Compound & Symmetry & Method & Result \\
\hline
K4 O12 Sr1 U3 & Im$\bar{3}$m & r2SCAN shifted to the HSE06 gap & refractive index n (λ → ∞) 1.94; ε$_{inf}$ 3.75; index of refraction at 589 nm 1.99; Abbe number 24; photon energy hν at the 1 per micron onset of direct absorption 4.24 eV; calculated excess of the optical onset over the energy gap 0.24 eV \\
La1 Nb1 O1 P1 & P4/nmm & r2SCAN & K$_{0}$ 100 GPa \\
Ce2 Cs1 S6 & Amm2 & r2SCAN+rVV10 & 5p-projected electron count per Cs site in the occupied bands 6.0; occupied Cs 5p band center relative to the Fermi level -9.05 eV; 5d-projected electron count per Ce site in the occupied bands 2.0; 4f-projected electron count per Ce site in the occupied bands 1.1; occupied Ce 4f band center relative to the Fermi level -1.01 eV; 3p-projected electron count per S site in the occupied bands 4.4 \\
Ag15 Ba2 Pd2 & R$\bar{3}$m & r2SCAN & free-carrier plasma energy without interband screening 4.36 eV; lowest bare plasma energy over all polarisations 3.96 eV; Q$_{LSP}$ (−ε′/ε″) at 633 nm 1.2; solar-weighted absorptance of an optically thick sample 29 %; luminous transmittance T$_{lum}$ for a 10 nm thin film 42 %; hyperbolic spectral bandwidth Δ(ħω) 0.00 eV \\
Mn2 O8 Os1 Tl1 & Cmmm & HSE06 & calculated band gap 0.0 eV \\
Y4Mg3Pt & P4/mmm & r2SCAN & PDOS(E$_{F}$) of yttrium 4d orbitals per eV per atom of Y 0.93; PDOS(E$_{F}$) of platinum 5d orbitals per eV per atom of Pt 0.16 \\
C$_{2}$H$_{12}$BI$_{3}$N$_{2}$ & P2$_{1}$/m & r2SCAN+rVV10 & K$_{0}$ 11 GPa \\
Bi1 Cr2 O8 Ti1 & Cmmm & r2SCAN+U & PDOS(E$_{F}$) of bismuth 6s orbitals per eV per atom of Bi 0.006; PDOS(E$_{F}$) of bismuth 6p orbitals per eV per atom of Bi 0.009; PDOS(E$_{F}$) of chromium 3d orbitals per eV per atom of Cr 0.51; PDOS(E$_{F}$) of titanium 3d orbitals per eV per atom of Ti 0.056; PDOS(E$_{F}$) of oxygen 2p orbitals per eV per atom of O 0.15 \\